Formula; Space group; Case; Functional; Remark; Result
bare Mo(110); -; "band of the C-H stretch of CH bonded to two C and Mo (the lower in wavenumber of 2 such; one mode per cell) at the reacting site after the step aniline → NHPh* + H* (aniline dissociates at a bond to H), 1.1 nm² cell"; rev-vdW-DF2; "such values missed their lab check in r2SCAN+rVV10; the product may have lower forms"; harmonic vibrational wavenumber ν̃ 2951 cm^-1
ferroelectric o-phase (Pca21) ZrO2 (111) layer between two grounded Co (0001) contacts; -; 6 cation layers, hexagonal close-packed Co strained into lattice match with the film, sharp-interface monodomain model, P relative to Fm-3m fluorite; r2SCAN+rVV10; "this method missed its lab check; an electrode reconstructed; includes any change in the interface's bonding"; "change in the interfacial barrier EC − EF on ferroelectric switching (P away from minus toward the electrode) -0.06 eV; effective screening length of the metal–ferroelectric interface -0.008 Å"
SiCl2OCH3 adsorbed on Si-terminated HfSi(210) (axes b < c < a); -; -; optB88-vdW//rev-vdW-DF2; the same calculation in rev-vdW-DF2 missed its lab check; formation energy with respect to gaseous CH4, H2O, SiH4, HCl and H2 -3.52 eV
zinc-blende GaP; F-43m; Si on Ga's site next to a vacancy of Ga, charge -1, spin 1/2, about C1 symmetry, nucleus: P with 4 Ga at 2.36 to 2.38 Å, 3.84 Å from the atom with the most spin, the higher in isotropic coupling's size of 2 such; HSE06; the isotropic part lacks core polarization; "³¹P HFC Axx (principal value of smallest magnitude) 24.3 MHz; ³¹P A-tensor principal component of second-largest magnitude 25.1 MHz; ³¹P HFC Azz (principal value of largest magnitude) 70.3 MHz"
a-InGaZnO (In:Ga:Zn = 3:1:1); -; "O atom (bonded to 4 In; 3.40 Å from the defect) at interstitial H (charge -1; as a hydroxyl; nearest metals Ga at 2.5 Å, In at 2.6 Å, In at 2.7 Å, Zn at 2.8 Å and In at 2.8 Å)"; r²SCAN; "such values missed their lab check; a learned potential made the glass; it may ionize in a larger cell; metals trap two of the electrons, and in HSE06 such forms are almost never as stable as charge +1"; "¹⁷O quadrupole coupling C_Q (eQV_zz/h) -2.40 MHz; quadrupolar asymmetry 0.09"
gaseous PtCl3; -; name: platinum trichloride; G0W0@ωB97X-D3(BJ)//ωB97X-D3(BJ); not checked against measurements; BE of occupied level 19 (levels counted from the highest, degeneracies grouped) 25.7 eV
NbN (niobium mononitride); P-6m2, No. 187; Ag diffusing by the vacancy mechanism, occupying the Nb lattice site, associated with a missing Nb atom; r²SCAN; this method missed its lab check; activation energy for diffusion with a frozen-in vacancy concentration 2.17 eV
gaseous SbCl3(py)⁺; -; doublet, cation of: trichloro(pyridine)antimony; ωB97X-D3(BJ); -; "most positive spin population of an individual chlorine atom from Hirshfeld analysis 0.30; py Hirshfeld spin population 0.01"
the reaction SiH3CH3* → SiH2CH3* + H* on Si-terminated NiSi2(111) precovered with 5.2 CH2CHCH2 per nm²; -; 1.15 nm² cell; harmonic transition-state theory on r2SCAN+rVV10//rev-vdW-DF2; "the same calculation in rev-vdW-DF2 missed its lab check on clean surfaces' barriers; the layer has a lower arrangement that the search missed; the surface itself rearranges; the search may have missed a lower arrangement of the layer"; common logarithm of the reaction probability per surface collision from the gas phase at 300 °C, layer blocking not included -11.4
amorphous In-Zn mixed oxide with a molar In-to-Zn ratio of 1:5; -; "O atom (bonded to 2 In and 1 Zn; 3.88 Å from the defect) at interstitial H (charge -1; as H on metal; nearest metals Zn at 1.7 Å, Zn at 1.7 Å, Zn at 2.9 Å, Zn at 3.1 Å and Zn at 3.2 Å)"; r²SCAN; "not checked against measurements; a learned potential made the glass; usually not the lowest form at this charge; without the cell's charged background, about 0.2 eV higher per unit of positive charge; with the core hole its sign may differ"; "O 1s binding energy shift in the initial-state approximation, relative to the O mean in the pristine film -0.36 eV; initial-state O 1s core-level shift (CLS) from the same atom's binding energy in the pristine structure -0.08 eV"
SiHCl3* → SiHCl2* + Cl* step on Si-terminated t-MoSi2(112) at a (CH3)3CN precoverage of 2.4 nm⁻²; -; 1.65 nm² surface supercell; rev-vdW-DF2; "this method missed its lab check on clean surfaces' barriers; the barrier may be too low, as DFT didn't follow the whole path"; "reaction barrier measured from the adsorbed reactant 1.57 eV; transition-state energy relative to the gas-phase reactant 1.20 eV"
bare cubic TaN(100), distorted; -; Si atom (bonded to O and 3 C) of intact adsorbed SiMe3(OMe), coverage 0.65 per nm²; PBEsol ΔSCF on r2SCAN+rVV10 geometries; "not checked against measurements; the thin slab distorts; the surface is metastable, as it has a lower form; the slab is probably too thin, so it may be 0.4 eV off; at best metastable, as a reacted form is lower; the hole is probably overscreened in this small cell"; core-level Si 2p3/2 binding-energy shift (relative to Si bonded to O and 3 C in gaseous SiMe3(OMe), after adding the adsorbate-free surface's work function) -0.23 eV
HfO2; -; recoiling Hf atom, monoclinic baddeleyite structure, axes a < b < c, β = 99°, bonded to 7 O, 192-atom cell at 0 K, kicked about 3° off the line of one of its bonds, away from that neighbour, 16° from pointing at a bonded neighbour, 68° from the c axis, on a line that passes 0.6 Å from the O atom 2.1 Å ahead, one trajectory after a recoil of 61.6 eV; RPBE on r2SCAN geometries; not checked against measurements; E_stored (relaxed defect configuration) 9.23 eV
Ni at the grain boundary of a Σ5 (001) twist bicrystal of fcc Rh; -; solute in place of Rh, solute density per area 2.77 nm⁻²; r2SCAN + Landauer transport; "this method missed its lab check on pure metals' clean boundaries; what a magnetic solute adds depends strongly on the functional; the functionals differ on the solute's moment; may not be converged"; "segregation-induced change in GB specific resistance 0.060 fΩ m²; areal resistance 0.458 fΩ m²; mean electron reflection probability 52.2 %; area-normalised Landauer conductance, G/A 1.138 ×10¹⁵ S/m²"
Ti-doped rock-salt MgO with 2 Mg vacancies (2 Ti for Mg in 16 formula units); -; minimum-energy configuration among those sampled, fully optimized, C2/m symmetry, a ≤ b ≤ c in pseudocubic notation; LDA; not checked against measurements; "a-axis length 4.149 Å; unit-cell dimension b 4.150 Å; unit-cell edge length c 4.205 Å; formula-unit volume 18.10 Å3; max(abs(α − 90°), abs(β − 90°), abs(γ − 90°)) 0.8 degrees"
diffusion of the interstitial O along the coincidence interface of tetragonal MoSi2(110) with Ti(0001); -; 4:9 surface unit cells, twist angle 0.1°, in-plane strain in Ti of 2.8% and 2.5%; r²SCAN; "this method missed its lab check; an idealized interface; the defect probably lies lower away from the interface"; E_seg relative to the same defect in bulk MoSi2 (negative = bound) -5.87 eV